First-principles data

## a-InGaZnO (In:Ga:Zn = 3:1:1), In atom (neighbours O at 2.04, 2.07, 2.12 and 2.14 Å; nearest metal In at 3.26 Å; 2.08 Å from the defect) with the most spin in its sphere at an O vacancy (charge +1; the missing O was bonded to 3 In; nearest metals In at 2.1 Å, In at 2.1 Å, In at 2.1 Å, Ga at 3.5 Å and In at 3.8 Å)
LAK on r2SCAN geometries results
remark: a learned potential made the glass; this form is never the stable one in HSE06
s-orbital spin population in the atom's PAW sphere: 0.039 electrons
atomic p spin population (PAW sphere): 0.038 electrons
d component of the site-projected spin magnetisation (PAW sphere): 0.012 electrons

## a-HfSiO₄, one H2O molecule
PBE0-D3(BJ) on r2SCAN+rVV10 geometries results
remark: not checked against measurements; a learned potential made the glass; for the intact gas, which may also react with the glass; in some cells a lower path may be missing, or the barrier is only a lower bound for its path, or the gas only turns or shifts at the saddle, or one of the path's saddles is unconfirmed, so the barrier may be too low
median permeation activation energy EP (5 cells, maximum along the most favorable pathway through the glass, measured from the free gas): 0.38 eV
median percolation barrier for diffusion through 5 glass cells, each measured from its deepest site: 1.56 eV

## [Mn(C₃H₄N₂)(H₂O)₅]2+ in water, octahedral, sextet, ligand bound by 1 ring N, protonated at ring N; ligand, in any protonation state: pyrazole
B3LYP-D4/C-PCM with 12 explicit outer waters results
mean Mn–N_ring bond distance: 2.199 Å
mean Mn–O(H2O) bond length: 2.236 Å
number of H-bonds donated by the solute to the outer waters: 10
number of H-bonds accepted by the solute from the outer waters: 3

## amorphous In-Ga-Zn oxide (In:Ga:Zn = 2:1:1), O atom (bonded to 2 In and 1 Ga at 1.81 to 2.19 Å), defect-free, quenched sample 7
r²SCAN results
remark: such values missed their lab check; a learned potential made the glass
C_Q (e²qQ/h) of ¹⁷O: 4.69 MHz
electric field gradient asymmetry parameter: 0.72